First-principles data

Task: estimate the r2SCAN meta-GGA result for the (100) Sn₃WO₆ surface [C2/m].
Answer: ionization energy 6.3 eV

Q: What does strained cells' stresses (r2SCAN) give for Cu₆HfTaTe₇I [R3m] (temperature: 300, bands: hse06, carriers: electrons, doping: 19)?
A: The longitudinal modulus C_L as entered in AMSET is 57 GPa.